Calculated properties

Ca2NbIrO6 [Fm-3m] by PBEsol (remark: without LO-TO splitting) → highest zone-center phonon frequency 883 cm⁻¹